{"formula": "NaLiBi2Te4", "sg": "R-3m", "xc": "HSE06 hybrid DFT", "calculated least direct gap [eV]": 1.71}